First-principles data

- K3Pu2SbTe6 (space group C2/m): r2SCAN+rVV10 electrons per atom (filled shells, K 3p) 6.0, band centre from the valence band top (filled shells, K 3p) -14.01 eV, electrons per atom (filled shells, Pu 6d) 2.1, electrons per atom (filled shells, Pu 5f) 5.3, band centre from the valence band top (filled shells, Pu 5f) -0.66 eV, electrons per atom (filled shells, Sb 5s) 2.0
- cubic Ti7SiN8 (space group Fm-3m): r2SCAN electrons per atom (filled shells, Ti 3d) 2.5, band centre from the Fermi level (filled shells, Ti 3d) -3.80 eV, electrons per atom (filled shells, Si 3p) 0.9, band centre from the Fermi level (filled shells, Si 3p) -7.69 eV, electrons per atom (filled shells, N 2p) 4.2, band centre from the Fermi level (filled shells, N 2p) -5.62 eV
- monoclinic CrFe2As6 (chromium iron arsenide) (space group P2/m): r2SCAN electrons per atom (filled shells, Cr 3d) 5.0, band centre from the Fermi level (filled shells, Cr 3d) -1.89 eV, electrons per atom (filled shells, Fe 3d) 7.0, band centre from the Fermi level (filled shells, Fe 3d) -1.74 eV, electrons per atom (filled shells, As 4s) 1.7, band centre from the Fermi level (filled shells, As 4s) -10.97 eV
- rhombohedral Y8P3NTe4 (space group R-3m): r2SCAN electrons per atom (filled shells, Te 5s) 1.6, band centre from the Fermi level (filled shells, Te 5s) -12.18 eV, electrons per atom (filled shells, Te 5p) 4.6, band centre from the Fermi level (filled shells, Te 5p) -3.75 eV
- triclinic Sr2Bi4Ti5O18 (strontium bismuth titanium oxide) (space group P1): r2SCAN electrons per atom (filled shells, Bi 6s) 1.8, band centre from the valence band top (filled shells, Bi 6s) -8.11 eV, electrons per atom (filled shells, Bi 6p) 1.3, band centre from the valence band top (filled shells, Bi 6p) -3.58 eV, electrons per atom (filled shells, Ti 3d) 2.0, band centre from the valence band top (filled shells, Ti 3d) -3.19 eV
- tetragonal intermetallic Ca2IrPt3Ga4 (space group P-4m2): r2SCAN electrons per atom (filled shells, Ga 4p) 2.3, band centre from the Fermi level (filled shells, Ga 4p) -3.58 eV
- monoclinic LaC2AtO6 (space group C2/c): r2SCAN electrons per atom (filled shells, At 6p) 4.5, band centre from the valence band top (filled shells, At 6p) -0.77 eV, electrons per atom (filled shells, O 2p) 4.6, band centre from the valence band top (filled shells, O 2p) -3.87 eV
- monoclinic EuGa2Br8 (europium gallium bromide) (space group C2/m): r2SCAN+rVV10 electrons per atom (filled shells, Eu 5d) 1.0, electrons per atom (filled shells, Eu 4f) 7.0, band centre from the valence band top (filled shells, Eu 4f) -0.04 eV, electrons per atom (filled shells, Ga 4s) 0.8, band centre from the valence band top (filled shells, Ga 4s) -8.32 eV, electrons per atom (filled shells, Ga 4p) 1.4
- tetragonal BaLaTi2O6 (barium lanthanum titanium oxide) (space group P4/mmm): r2SCAN+U electrons per atom (filled shells, Ti 3d) 2.0, band centre from the Fermi level (filled shells, Ti 3d) -5.31 eV, electrons per atom (filled shells, O 2p) 5.0, band centre from the Fermi level (filled shells, O 2p) -5.45 eV
- chalcophanite (ZnMn3O7·3H2O): r2SCAN+U+rVV10 electrons per atom (filled shells, Zn 3d) 9.9, band centre from the valence band top (filled shells, Zn 3d) -3.94 eV, electrons per atom (filled shells, Mn 3d) 4.8, band centre from the valence band top (filled shells, Mn 3d) -3.94 eV, electrons per atom (filled shells, O 2p) 5.0, band centre from the valence band top (filled shells, O 2p) -3.32 eV
- triclinic C7H9FN2O2 (space group P-1): r2SCAN+rVV10 electrons per atom (filled shells, N 2p) 3.7, band centre from the valence band top (filled shells, N 2p) -4.90 eV, electrons per atom (filled shells, F 2p) 5.2, band centre from the valence band top (filled shells, F 2p) -5.91 eV
- CaAu4Zn9 (space group I4/mcm): r2SCAN electrons per atom (filled shells, Au 5d) 9.8, band centre from the Fermi level (filled shells, Au 5d) -5.09 eV, electrons per atom (filled shells, Zn 3d) 10, band centre from the Fermi level (filled shells, Zn 3d) -7.65 eV
- hexagonal Ti6RhGe2 (titanium rhodium germanide) (space group P-62m): r2SCAN electrons per atom (filled shells, Ge 4p) 3.2, band centre from the Fermi level (filled shells, Ge 4p) -3.04 eV
- Na2BaCuV2O8 (space group C2/c): r2SCAN+U electrons per atom (filled shells, Ba 5p) 5.9, band centre from the valence band top (filled shells, Ba 5p) -10.12 eV, electrons per atom (filled shells, Cu 3d) 9.1, band centre from the valence band top (filled shells, Cu 3d) -3.08 eV, electrons per atom (filled shells, V 3d) 3.0, band centre from the valence band top (filled shells, V 3d) -2.97 eV
- tetragonal K2GeTe5 (space group I4/mcm): r2SCAN+rVV10 electrons per atom (filled shells, K 3p) 6.0, band centre from the valence band top (filled shells, K 3p) -14.30 eV, electrons per atom (filled shells, Ge 4s) 1.4, band centre from the valence band top (filled shells, Ge 4s) -9.30 eV, electrons per atom (filled shells, Ge 4p) 2.4, electrons per atom (filled shells, Te 5s) 1.9
- triclinic C12H9Ag3As2N2O12 (space group P-1): r2SCAN+rVV10 electrons per atom (filled shells, Ag 4d) 9.8, band centre from the valence band top (filled shells, Ag 4d) -2.13 eV, electrons per atom (filled shells, C 2p) 2.7, band centre from the valence band top (filled shells, C 2p) -5.90 eV, electrons per atom (filled shells, As 4s) 0.6, band centre from the valence band top (filled shells, As 4s) -10.25 eV